First-principles data

- Ir(100) with one top-layer Ir atom replaced by Co: RPBE on rescaled rev-vdW-DF2 geometries (remark: the same calculation in rev-vdW-DF2 missed its lab check on pure metals; the real surface reconstructs, unlike this one) substitutional defect formation energy E_f (μ_Co from ferromagnetic bulk Co, μ_Ir from bulk Ir) 0.02 eV, energy of segregation from the corresponding site 3.8 Å deep to this site (negative if favorable) -0.12 eV
- one Pt solute atom at a top-plane substitutional site of the Rh(211) stepped surface: rev-vdW-DF2 (remark: this method missed its lab check on pure metals) substitution energy E_sub (Pt on the Rh site, elemental solid reference states) -0.44 eV, energy of segregation from the corresponding site 4.5 Å deep to this site (negative if favorable) -0.39 eV
- Hf substituting for one W atom at a depth of 3.1 Å in Si-terminated tetragonal WSi2(112): RPBE on rescaled rev-vdW-DF2 geometries (remark: the same calculation in rev-vdW-DF2 missed its lab check on pure metals) substitution energy E_sub (Hf on the W site, elemental solid reference states) 0.14 eV, energy of segregation from the corresponding site 5.1 Å deep to this site (negative if favorable) -0.26 eV
- substitutional Al (Ru site, 0.2 Å deep) in Ru/Si-terminated RuSi(110) (CsCl prototype): r2SCAN+rVV10 on rescaled rev-vdW-DF2 geometries (remark: the same calculation in rev-vdW-DF2 missed its lab check on pure metals) substitution energy E_sub (Al on the Ru site, elemental solid reference states) 1.05 eV, energy of segregation from the corresponding site 4.2 Å deep to this site (negative if favorable) -1.53 eV
- Mn in place of one Mo atom 4.4 Å below the Mo(110) surface: RPBE on rescaled rev-vdW-DF2 geometries (remark: the same calculation in rev-vdW-DF2 missed its lab check on pure metals) energy change on replacing one Mo with Mn (free-atom Mn and solid Mo references) -2.80 eV
- Mo_Ru in a-Ru50Zr50, mean over sites: RPBE on r2SCAN geometries (remark: not checked against measurements; a learned potential made the glass) energy of substitution with Mo and Ru chemical potentials taken from the bulk elements 1.20 eV
- one tin atom incorporated on the niobium sublattice of NbSi2 at 0.7 Å below the silicon-terminated (10-12) face, Sn relaxes off the site: RPBE on rescaled rev-vdW-DF2 geometries (remark: the same calculation in rev-vdW-DF2 missed its lab check on pure metals) E_f(Sn_Nb) with μ_Sn from solid α-Sn and μ_Nb from solid Nb 1.55 eV, energy of segregation from the corresponding site 4.1 Å deep to this site (negative if favorable) -3.05 eV
- one platinum atom incorporated on the tantalum sublattice of TaSi2 at 3.3 Å below the silicon-terminated (10-12) face: r2SCAN+rVV10 on rescaled rev-vdW-DF2 geometries (remark: the same calculation in rev-vdW-DF2 missed its lab check on pure metals) substitution energy E_sub (Pt on the Ta site, elemental solid reference states) 1.34 eV, energy of segregation from the corresponding site 4.2 Å deep to this site (negative if favorable) -0.49 eV
- one phosphorus atom incorporated on the ruthenium sublattice of RuAl at 4.3 Å below the aluminum-terminated (100) face: RPBE on rescaled rev-vdW-DF2 geometries (remark: the same calculation in rev-vdW-DF2 missed its lab check on pure metals) ΔE for host + PH3(g) → host with P in place of one Ru + 3/2 H2(g) + Ru(s) 1.20 eV
- Cu_Ti in a-Ti42Si8N50, mean over sites: r²SCAN (remark: not checked against measurements; a learned potential made the glass) energy of substitution with Cu and Ti chemical potentials taken from the bulk elements 2.69 eV
- Al substituting for one Mo atom at a depth of 3.1 Å in Si-terminated tetragonal MoSi2(112): r2SCAN+rVV10 on rescaled rev-vdW-DF2 geometries (remark: the same calculation in rev-vdW-DF2 missed its lab check on pure metals) substitution energy E_sub (Al on the Mo site, elemental solid reference states) 2.84 eV, energy of segregation from the corresponding site 5.0 Å deep to this site (negative if favorable) -0.31 eV
- Rh in place of one Si atom 4.5 Å below the Si-terminated CoSi2(111) surface: r2SCAN+rVV10 on rescaled rev-vdW-DF2 geometries (remark: the same calculation in rev-vdW-DF2 missed its lab check on pure metals; the thin clean slab is slightly more stable with its upper planes slid) substitution energy E_sub (Rh on the Si site, elemental solid reference states) 0.37 eV, energy of segregation from the corresponding site 6.1 Å deep to this site (negative if favorable) -0.02 eV
- substitutional I on the Ti site 4.2 Å below the Si-terminated C49-TiSi2(021) surface, axes a < c < b: rev-vdW-DF2 (remark: this method missed its lab check on pure metals; the real surface would probably be partly covered by its own adatoms) E_sub (I from HI(g) − ½H2(g), Ti to Ti(s)) 7.14 eV
- Al on Zr's site in amorphous Zr41Si11N48, mean over sites: PBEsol on r2SCAN geometries (remark: not checked against measurements; a learned potential made the glass) energy of substitution with Al and Zr chemical potentials taken from the bulk elements 1.45 eV
- I in place of one Si atom 5.4 Å below the Sc-terminated ScSi(010) surface, axes c < a < b: rev-vdW-DF2 (remark: this method missed its lab check on pure metals) E_sub (I from HI(g) − ½H2(g), Si to Si(s)) 1.91 eV
- NiSi(010) slab with one Al atom substituted at the Si site 3.3 Å below its Ni/Si-terminated surface, axes b < a < c: BEEF-vdW on rescaled rev-vdW-DF2 geometries (remark: the same calculation in rev-vdW-DF2 missed its lab check on pure metals; run without spin, though it may be magnetic) substitution energy E_sub (Al on the Si site, elemental solid reference states) -0.13 eV, energy of segregation from the corresponding site 5.0 Å deep to this site (negative if favorable) -0.07 eV
- Ni substituting for one Co atom at a depth of 0.9 Å in Co/Si-terminated CoSi(100): r2SCAN+rVV10 on rescaled rev-vdW-DF2 geometries (remark: the same calculation in rev-vdW-DF2 missed its lab check on pure metals; the slab may have a lower magnetic state; the clean slab may be magnetic) substitution energy (Ni taken from ferromagnetic solid Ni, Co returned to ferromagnetic solid Co) -0.17 eV
- N_Rh substitutional defect 0.5 Å beneath the Si-terminated MnP-type RhSi(011) surface, axes b < a < c, N relaxes off the site: RPBE on rescaled rev-vdW-DF2 geometries (remark: the same calculation in rev-vdW-DF2 missed its lab check on pure metals) ΔE for host + NH3(g) → host with N in place of one Rh + 3/2 H2(g) + Rh(s) 3.27 eV, energy of segregation from the corresponding site 3.3 Å deep to this site (negative if favorable) -0.47 eV
- As in place of one Co atom 0.2 Å below the Al/Co-terminated CoAl(110) surface, As relaxes off the site: r2SCAN+rVV10 on rescaled rev-vdW-DF2 geometries (remark: the same calculation in rev-vdW-DF2 missed its lab check on pure metals; the slab may have a lower magnetic state) substitution energy of As for Co (As referenced to gas-phase AsH3 minus 3/2 H2, Co to ferromagnetic bulk Co) -0.99 eV, energy of segregation from the corresponding site 4.1 Å deep to this site (negative if favorable) -3.65 eV
- Ti on Ru's site in amorphous Ru37Ta37N26, mean over sites: r²SCAN (remark: not checked against measurements; a learned potential made the glass; only 2 sites gave a value) energy of substitution with Ti and Ru chemical potentials taken from the bulk elements -0.70 eV
- substitutional Mg impurity at a lattice site 2.5 Å beneath the (110) surface of Cu: BEEF-vdW on rescaled rev-vdW-DF2 geometries (remark: the same calculation in rev-vdW-DF2 missed its lab check on pure metals) substitution energy E_sub (Mg on the Cu site, elemental solid reference states) -0.20 eV, energy of segregation from the corresponding site 3.7 Å deep to this site (negative if favorable) -0.08 eV
- one Pt solute atom at a top-plane substitutional site of the Ru(10-15) stepped surface: RPBE on rescaled rev-vdW-DF2 geometries (remark: the same calculation in rev-vdW-DF2 missed its lab check on pure metals) substitution energy E_sub (Pt on the Ru site, elemental solid reference states) -0.86 eV, energy of segregation from the corresponding site 3.9 Å deep to this site (negative if favorable) -0.85 eV
- substitutional O at the Ti site 4.2 Å below the Al-terminated γ-TiAl(110) surface, indices of the four-atom cell, O relaxes off the site: r2SCAN+rVV10 on rescaled rev-vdW-DF2 geometries (remark: the same calculation in rev-vdW-DF2 missed its lab check on pure metals; the slab may have a lower magnetic state) formation energy of substitutional O on the Ti site relative to H2O(g) − H2(g) and Ti(s) 0.20 eV
- Ta_Si in δ-Ni2Si(100) (Ni termination, depth 0.6 Å), axes b < a < c: BEEF-vdW on rescaled rev-vdW-DF2 geometries (remark: the same calculation in rev-vdW-DF2 missed its lab check on pure metals; the clean slab may be magnetic) substitution energy E_sub (Ta on the Si site, elemental solid reference states) 1.69 eV
- substitutional In impurity at a lattice site 4.4 Å beneath the (110) surface of W: r2SCAN+rVV10 on rescaled rev-vdW-DF2 geometries (remark: the same calculation in rev-vdW-DF2 missed its lab check on pure metals) ΔE for host + InH3(g) → host with In in place of one W + 3/2 H2(g) + W(s) -0.18 eV
- Al/Ir-terminated (110) face of IrAl with one chlorine atom substituted at a top-layer aluminum site, Cl relaxes off the site: r2SCAN+rVV10 on rescaled rev-vdW-DF2 geometries (remark: the same calculation in rev-vdW-DF2 missed its lab check on pure metals) E_sub (Cl from HCl(g) − ½H2(g), Al to Al(s)) 2.04 eV, energy of segregation from the corresponding site 4.4 Å deep to this site (negative if favorable) -5.85 eV
- Si in place of one Sc atom 0.2 Å below the Al/Sc-terminated Al3Sc(111) surface: BEEF-vdW on rescaled rev-vdW-DF2 geometries (remark: the same calculation in rev-vdW-DF2 missed its lab check on pure metals) substitution energy E_sub (Si on the Sc site, elemental solid reference states) 2.34 eV, energy of segregation from the corresponding site 4.9 Å deep to this site (negative if favorable) -0.79 eV
- Ta in place of one Ni atom 0.2 Å below the Al/Ni-terminated NiAl(110) surface: rev-vdW-DF2 (remark: this method missed its lab check on pure metals) incorporation energy of Ta in place of Ni with respect to crystalline Ta and ferromagnetic crystalline Ni 2.12 eV, energy of segregation from the corresponding site 4.2 Å deep to this site (negative if favorable) -0.49 eV
- one fluorine atom incorporated on the molybdenum sublattice of Mo3Si at 1.5 Å below the silicon-terminated (110) face, F relaxes off the site: r2SCAN+rVV10 on rescaled rev-vdW-DF2 geometries (remark: the same calculation in rev-vdW-DF2 missed its lab check on pure metals; metastable, as the impurity lies lower away from the site) E_sub (F from HF(g) − ½H2(g), Mo to Mo(s)) 2.17 eV, energy of segregation from the corresponding site 4.1 Å deep to this site (negative if favorable) -1.31 eV
- substitutional As impurity at a lattice site 2.4 Å beneath the (111) surface of Al: BEEF-vdW on rescaled rev-vdW-DF2 geometries (remark: the same calculation in rev-vdW-DF2 missed its lab check on pure metals) ΔE for host + AsH3(g) → host with As in place of one Al + 3/2 H2(g) + Al(s) -0.20 eV, energy of segregation from the corresponding site 4.7 Å deep to this site (negative if favorable) -0.08 eV
- single P_Al defect 1.1 Å beneath the Al-terminated Al3Ta(110) surface: rev-vdW-DF2 (remark: this method missed its lab check on pure metals) ΔE for host + PH3(g) → host with P in place of one Al + 3/2 H2(g) + Al(s) 0.02 eV, energy of segregation from the corresponding site 4.0 Å deep to this site (negative if favorable) -0.09 eV
- Ir_Ru in a-Ru50Ti50, mean over sites: r²SCAN (remark: not checked against measurements; a learned potential made the glass) energy of substitution with Ir and Ru chemical potentials taken from the bulk elements -0.69 eV